DFT results

[PBEsol] Cs₄I₃Br in Pm-3m, cubic: K0 = 10 GPa
[LDA] TiSnSe₄ in P-3m1, trigonal, neutral vacant titanium site, 24-atom simulation cell: density of states N(E) averaged over approximately EF ± 0.4 eV = 0.310 states/eV per atom
[LAK] WCrO₆ in Imma, orthorhombic (remark: doubtful: it includes the strain energy of another functional's geometry): formation energy = -1.81 eV atom⁻¹
[LDA] NiSi₂ in Fm-3m, cubic, germanium atom occupying a silicon lattice site, site fraction 1/16 (remark: doubtful: it includes the strain energy of another functional's geometry): substitution energy E_sub = 0.53 eV
[r2SCAN] TiSi2-type TiGe₂, (001) facet, 8.8 Å thin film: work function φ = 3.92 eV
[PBE+D3(BJ)] ZrSnSe₄ in P2/m, monoclinic, two-dimensional crystal, 2 ML: work function φ = 5.85 eV
[LDA] HfPtS₂Se₂ in Pm, monoclinic, two-dimensional crystal, 1 ML: electron effective mass m* = 0.39 m_0
[PBEsol] PbGeSi₄N₈ in Pm, monoclinic (remark: doubtful): hole eff. mass (directional harmonic avg.) = 2.671 m_0
[r2SCAN] HfZrN₂ in P-6m2, hexagonal, carbon atom occupying a nitrogen lattice site, 25% C-doped: lattice constant a = 3.184 Å, cell parameter along the c axis = 5.487 Å, mean distance between the dopant and its 6 nearest neighbours = 2.277 Å, ΔV_atom/V_atom = 2.132 %
[LDA] NbWO₄ in Cmmm, orthorhombic, (100) facet, 6.9 Å thin film: E_surf = 1.74 J m⁻²
[PBE+D3] GaAl₄Sb₅ in Imm2, orthorhombic, (100) facet, 8.7 Å thin film: VBM depth below vacuum = 4.79 eV
[BLYP] SrFe₂P₄O₁₄ in P-1, triclinic, germanium atom occupying an iron lattice site (site 2 of 2), site fraction 1/4 (remark: not the ground state): calculated largest energy gap near the Fermi level = 0.856 eV, calculated energy separation between the highest filled and lowest empty states = 0.000 eV
[PBEsol] AuCu3 in P-6m2: density of states N(E) averaged over approximately EF ± 0.4 eV = 0.315 states/eV per atom, Voigt–Reuss–Hill shear modulus = 46.31 GPa, aggregate Young's modulus Y (VRH) = 126.9 GPa, second-order elastic constant C11 = 235.5 GPa, second-order elastic constant C12 = 152.8 GPa, second-order elastic constant C13 = 110.5 GPa; vs observed: AuCu3 (fcc, Fm-3m): Young's modulus = 114.74 GPa (polycrystal)
[PBE] WReO₆ in P4/mmm, tetragonal, chlorine atom occupying an oxygen lattice site (next to 2 W), 8.33% Cl-doped: density of states N(E) averaged over approximately EF ± 0.4 eV = 0.236 states/eV per atom
[GFN1-xTB (tight binding)] In3Ga2P5 in I-4m2: second-order elastic constant C44 = 39.64 GPa
[PBEsol] AgCu₂Sn in Cmcm, orthorhombic, (001) facet, 4.4 Å thin film: work function φ = 4.50 eV